Calculated properties

We ran MACE-MPA-0 (machine-learned potential) on Sn substituting for Nb in palmierite-type Ba3Nb2O8 (R-3m) (1 in 4) and found that its energy of substitution is 5.68 eV.
When phosphorus substituting for selenium (P_Se) (next to 3 Mo) in NbMoS₃Se (Cm) (1 of 6 replaced) is calculated with PET-OMat-S (machine-learned potential) (remark: doubtful: it includes the strain energy of another functional's geometry), the energy of substitution is 1.26 eV.
We ran HSE06 on arsenic substituting for sulfur (As_S) (site 7 of 7) in W₃SnS₇Se (P3m1) (1 of 21 replaced) (remark: doubtful: it includes the strain energy of another functional's geometry) and found that its energy of substitution is 1.99 eV.
We ran r2SCAN on P substituting for Se (site 4 of 4) in YSeF (P21/m) (1 in 16) and found that its energy of substitution is 3.10 eV.